Q: What does r2SCAN meta-GGA give for S substituting for Al at the Σ9 (221)[1-10] symmetric tilt grain boundary in CsCl-type NiAl (Al-site substitution, d = 0.3 Å from the GB plane, GB area per solute 0.74 nm²) (remark: not checked against measurements)?
A: The segregation energy from a substitutional site in bulk NiAl (negative if bound) is -1.18 eV.